r2SCAN meta-GGA predicts that Sc4IrGa12 (Im-3m) has an optical dielectric constant (real part, 633 nm) of -4.0 and an imaginary part of the relative permittivity at 633 nm of 21. r2SCAN meta-GGA gives orthorhombic TiNiSi (Pnma) an optical dielectric constant (real part, 633 nm) of 2.3 and an imaginary part of the relative permittivity at 633 nm of 24. r2SCAN meta-GGA gives AlCa3N (Pm-3m) an optical dielectric constant (real part, 633 nm) of 1.1 and an imaginary part of the relative permittivity at 633 nm of 5.7. r2SCAN meta-GGA gives GaAuFr (Cmce) an optical dielectric constant (real part, 633 nm) of -1.1 and an imaginary part of the relative permittivity at 633 nm of 12. r2SCAN meta-GGA gives YFe8Al4 (I4/mmm) an optical dielectric constant (real part, 633 nm) of -9.5 and an imaginary part of the relative permittivity at 633 nm of 19. r2SCAN meta-GGA predicts that InTi4C2 (R-3m) has an optical dielectric constant (real part, 633 nm) of 2.4 and an imaginary part of the relative permittivity at 633 nm of 17. r2SCAN meta-GGA gives SnY2N (P63/mmc) an optical dielectric constant (real part, 633 nm) of -1.4 and an imaginary part of the relative permittivity at 633 nm of 12. r2SCAN meta-GGA predicts that AuCuO2 (C2/m) has an optical dielectric constant (real part, 633 nm) of -0.32 and an imaginary part of the relative permittivity at 633 nm of 8.6. r2SCAN meta-GGA predicts that YMgCuGa (F-43m) has an optical dielectric constant (real part, 633 nm) of 0.83 and an imaginary part of the relative permittivity at 633 nm of 15. r2SCAN meta-GGA predicts that AgPdScY (F-43m) has an optical dielectric constant (real part, 633 nm) of -4.8 and an imaginary part of the relative permittivity at 633 nm of 8.6. r2SCAN meta-GGA gives LaCuIn6 (P4/mmm) an optical dielectric constant (real part, 633 nm) of -5.7 and an imaginary part of the relative permittivity at 633 nm of 29. r2SCAN meta-GGA predicts that Cu2Sr (C2/m) has an optical dielectric constant (real part, 633 nm) of -7.1 and an imaginary part of the relative permittivity at 633 nm of 11. r2SCAN meta-GGA predicts that GaPt12Mg3 (P4/mmm) has an optical dielectric constant (real part, 633 nm) of 0.23 and an imaginary part of the relative permittivity at 633 nm of 28. r2SCAN meta-GGA predicts that Sn3InPt2Ba2 (Cm) has an optical dielectric constant (real part, 633 nm) of 1.7 and an imaginary part of the relative permittivity at 633 nm of 14. r2SCAN meta-GGA predicts that Rh2BiSb (P-6m2) has an optical dielectric constant (real part, 633 nm) of -6.5 and an imaginary part of the relative permittivity at 633 nm of 12. r2SCAN meta-GGA gives Mn3Ni4Zn (R-3m) an optical dielectric constant (real part, 633 nm) of -3.1 and an imaginary part of the relative permittivity at 633 nm of 14. r2SCAN meta-GGA gives Ga2Cu2HfY (P-6m2) an optical dielectric constant (real part, 633 nm) of -1.7 and an imaginary part of the relative permittivity at 633 nm of 15. r2SCAN meta-GGA gives Al4ZnPd (I41/amd) an optical dielectric constant (real part, 633 nm) of 0.50 and an imaginary part of the relative permittivity at 633 nm of 9.1. r2SCAN+rVV10 predicts that BiTl2SbS4 (Imma) has an optical dielectric constant (real part, 633 nm) of 21 and an imaginary part of the relative permittivity at 633 nm of 12. r2SCAN+rVV10 predicts that Pt2GeBi3 (Pm) has an optical dielectric constant (real part, 633 nm) of 0.19 and an imaginary part of the relative permittivity at 633 nm of 30. r2SCAN meta-GGA gives VBiAgO5 (C2/c) an optical dielectric constant (real part, 633 nm) of 4.4 and an imaginary part of the relative permittivity at 633 nm of 1.0. r2SCAN meta-GGA gives Pt2GaBi (P21/m) an optical dielectric constant (real part, 633 nm) of -9.9 and an imaginary part of the relative permittivity at 633 nm of 18. r2SCAN meta-GGA predicts that Mn3Ni5 (Cmmm) has an optical dielectric constant (real part, 633 nm) of 3.1 and an imaginary part of the relative permittivity at 633 nm of 46. r2SCAN meta-GGA predicts that MgHf5Pd6 (Immm) has an optical dielectric constant (real part, 633 nm) of -4.5 and an imaginary part of the relative permittivity at 633 nm of 8.9. r2SCAN meta-GGA gives InAuHf6 (Pm-3) an optical dielectric constant (real part, 633 nm) of -13 and an imaginary part of the relative permittivity at 633 nm of 28. r2SCAN meta-GGA gives La5IrIn2 (Pbam) an optical dielectric constant (real part, 633 nm) of -2.9 and an imaginary part of the relative permittivity at 633 nm of 18. r2SCAN meta-GGA gives Ta2WMo8 (C2/m) an optical dielectric constant (real part, 633 nm) of -1.0 and an imaginary part of the relative permittivity at 633 nm of 29. r2SCAN meta-GGA gives La4N2BrCl (P-6m2) an optical dielectric constant (real part, 633 nm) of -6.6 and an imaginary part of the relative permittivity at 633 nm of 7.5. r2SCAN meta-GGA predicts that Pd9MgSc2 (P4/mmm) has an optical dielectric constant (real part, 633 nm) of 16 and an imaginary part of the relative permittivity at 633 nm of 19. r2SCAN meta-GGA predicts that Co2Sc7S2 (Imm2) has an optical dielectric constant (real part, 633 nm) of 3.5 and an imaginary part of the relative permittivity at 633 nm of 17. r2SCAN meta-GGA predicts that ZnPt3Sr3 (Cmcm) has an optical dielectric constant (real part, 633 nm) of -1.8 and an imaginary part of the relative permittivity at 633 nm of 11. r2SCAN meta-GGA predicts that Sr2NiScPO3 (P4/nmm) has an optical dielectric constant (real part, 633 nm) of 3.6 and an imaginary part of the relative permittivity at 633 nm of 2.6.